Computed values

the relaxation of a second structure type (r2SCAN) gives rutile PbO2 a computed change of the functional's gap to the fluorite form of 0.00 eV and a change of volume to the fluorite form of -11.1 %.